Calculated properties

Crystal & Space group & Method & Calculated E$_g$^dir [eV] \\
\hline
K2RuSbO6 & R-3 & r²SCAN & 0.90 \\
RbAlO2 & Fd-3m & HSE & 5.09 \\